Computed values

With r2SCAN, we obtain for a Zn atom (neighbours O at 1.86, 1.94, 2.08 and 2.11 Å; nearest metal In at 3.02 Å; 2.69 Å from the defect) at an O vacancy (charge +2; the missing O was bonded to 1 In, 1 Ga and 1 Zn; nearest metals In at 2.6 Å, Zn at 2.7 Å, Zn at 2.8 Å, Ga at 2.9 Å and In at 3.1 Å) in a-InGaZnO₄ (cooling rate 270 K/ps) (remark: not checked against measurements; a learned potential made the glass; includes a lasting rearrangement of the glass; without the cell's charged background, about 0.2 eV higher per unit of positive charge; with the core hole its sign may differ) an initial-state Zn 1s binding-energy shift (relative to its element's mean in the defect-free film) of 0.76 eV and an initial-state Zn 1s binding-energy shift (relative to the same atom without the defect) of 0.89 eV.
With ωB97M-V//ωB97X-D3(BJ), we obtain for the SiH₃⁺ + O + 2e⁻ channel in electron ionization of gaseous SiH₃O (parent molecule: siloxy radical) (remark: not checked against measurements) a thermochemical threshold energy at 0 K of 12.63 eV.
With RPBE, we obtain for InPd₃ (Pm3̄m, no. 221) (remark: not checked against measurements) a squared Drude plasma energy of 24.8 eV².
Calculations on a Si vacancy defect next to H at an interstitial site in zinc-blende Si₀.₅Ge₀.₅ (atomically ordered alloy, C_3v-symmetric defect with q = -1) with PBEsol at r2SCAN's lattice (remark: the ground state's spin is unsure; another spin is lower in r2SCAN) yield a bond length H-Ge (at the defect, 64-site cell, one k-point) of 1.567 Å.